DFT results

- Tb2TeO6 in P-31m: DFT (r2SCAN) density 7.63 g/cm³, energy above competing phases 262 meV/atom
- CaCu3Cr4O12 in Im-3: DFT (r2SCAN) largest atomic moment 1.96 μB, magnetisation 0.00 T, size of the spin polarisation at Fermi level 0.0 %, lead of parallel spins over the best other order -60 meV per magnetic atom